DFT results

Task: estimate the G₀W₀@r2SCAN, with spin-orbit coupling where it matters, at 300 K result for orthorhombic Hg1 Te4 Zn3 (Pmn21) (start: r²SCAN, carriers: electrons).
Answer: G0W0 electron density-of-states effective mass 0.10 m₀